Computed values

formula, symmetry, system, method, remark, surface energy σ [J/m²]
Ca2 Ni1 Si3(001) surface, "C222₁, orthorhombic", no spin, r2SCAN meta-GGA, -, 1.08
Ru7 Sb8 Sr4(100) surface, "Pmma, orthorhombic", -, r2SCAN meta-GGA, -, 0.73
Cd1 Ir2 Se4(210) surface, "Fd3̄m, cubic", -, r2SCAN meta-GGA, may be polar, 0.97
La6Ga2Ge, P-62m, (20-21) surface, r2SCAN meta-GGA, -, 0.87